NpUBa₂O₆ (P1̄) / r²SCAN+U / NN Np–O separation: 2.24 Å / NN U–O separation: 2.25 Å / NN Ba–O separation: 2.67 Å
GaCu₄Pd (P3̄m1) / r²SCAN / NN Cu–Cu separation: 2.47 Å / NN Pd–Ga separation: 2.53 Å
Co₂O₅As (Pnnm) / r²SCAN+U / NN As–O separation: 1.68 Å / NN Co–O separation: 1.87 Å
BaTmAgSe3 (Cmcm) / r²SCAN+rVV10 / NN Ag–Se separation: 2.59 Å / NN Tm–Se separation: 2.86 Å / NN Ba–Se separation: 3.22 Å
Li3Co9O16 (P1) / r²SCAN+U / NN Co–O separation: 1.85 Å / NN Li–O separation: 1.90 Å
ordered In₃.₇₅Ga₀.₂₅Bi (P4/mmm) / r²SCAN+rVV10 / NN In–Ga separation: 3.16 Å / NN In–In separation: 3.16 Å / NN In–Bi separation: 3.27 Å
IrMnNi₂O₈ (Cmmm) / r²SCAN+U / NN Mn–O separation: 1.83 Å / NN Ir–O separation: 1.84 Å / NN Ni–O separation: 1.94 Å
SiHTe (C2/m) / r²SCAN+rVV10 / NN Si–H separation: 1.49 Å / NN Si–Te separation: 2.52 Å
K4AgPu3Se8 (R-3m) / r²SCAN+rVV10 / NN Pu–Se separation: 2.86 Å / NN Ag–Se separation: 2.91 Å / NN K–Se separation: 3.25 Å
SbO₅P (Fddd) / r²SCAN / NN P–O separation: 1.53 Å / NN Sb–O separation: 1.89 Å
IrZn₂Br₈ (C2/m) / r²SCAN+rVV10 / NN Ir–Br separation: 2.46 Å / NN Zn–Br separation: 2.50 Å
K₂Sb₂TeS₃ (P1) / r²SCAN+rVV10 / NN Sb–S separation: 2.42 Å / NN Sb–Te separation: 2.82 Å / NN K–S separation: 3.10 Å
Pm₂PrTl₃Te₆ (C2/m) / r²SCAN+rVV10 / NN Pm–Te separation: 3.16 Å / NN Pr–Te separation: 3.19 Å / NN Tl–Te separation: 3.42 Å
FeAg₂SbO₆ (P2₁/c) / r²SCAN+U / NN Sb–O separation: 1.97 Å / NN Fe–O separation: 2.00 Å / NN Ag–O separation: 2.20 Å
SnSr₂Se₃ (C2/c) / r²SCAN+rVV10 / NN Sn–Se separation: 2.79 Å / NN Sr–Se separation: 3.10 Å
NiPSe3 (R-3) / r²SCAN+rVV10 / NN P–P separation: 2.19 Å / NN P–Se separation: 2.20 Å / NN Ni–Se separation: 2.55 Å
Ba2YReO6 (Fm-3m) / r²SCAN / NN Re–O separation: 1.97 Å / NN Y–O separation: 2.23 Å / NN Ba–O separation: 2.97 Å
Ca2RhTaO6 (P21/c) / r²SCAN / NN Ta–O separation: 1.98 Å / NN Rh–O separation: 2.04 Å / NN Ca–O separation: 2.32 Å
Ba₇GeB₆O₁₈ (R3̄) / r²SCAN / NN B–O separation: 1.37 Å / NN Ge–O separation: 1.92 Å / NN Ba–O separation: 2.63 Å
GaV₅ (Cmmm) / r²SCAN / NN V–V separation: 2.55 Å / NN V–Ga separation: 2.63 Å
FeB-type zirconium monosilicide / r²SCAN / NN Si–Si separation: 2.47 Å / NN Zr–Si separation: 2.74 Å
K2PbSnBr6 (R3) / r²SCAN+rVV10 / NN Sn–Br separation: 2.93 Å / NN Pb–Br separation: 2.99 Å / NN K–Br separation: 3.24 Å
V₄TiLi₃O₈ (C2/m) / r²SCAN+U / NN Ti–O separation: 1.99 Å / NN V–O separation: 2.06 Å / NN Li–O separation: 2.12 Å
Sr2CuPoO6 (I4/m) / r²SCAN / NN Cu–O separation: 1.96 Å / NN Po–O separation: 2.04 Å / NN Sr–O separation: 2.63 Å